Calculated properties

When CsRb₂Cr₂F₉ [P6₃/mmc] is calculated with PBE+U, the volume is 18.3 Å³/atom.

When BaCaHf₂O₆ [Pm] is calculated with GGA-PBEsol, the volume is 14.0 Å³/atom.

When MoNi₂Sn [Fm-3m] (+1% biaxial strain in the (001) plane) is calculated with GGA-PBEsol, the volume is 13.8 Å³/atom.

We ran GGA-PBEsol on Zr₂InBiTe₂ [P-4m2] and found that its volume is 24.4 Å³/atom.